DFT results

We ran HSE on vacant O site near the junction of GeO$_{2}$ with the (001) surface of Ge (within a-GeO$_{2}$, 0.4 Å beyond interface 1, first shell of 2 Ge) (remark: one site in one model; this method missed its lab check) and found that its isotropic Ge-73 hyperfine coupling of the atom with the most spin (charge state -1) is -363.2 MHz.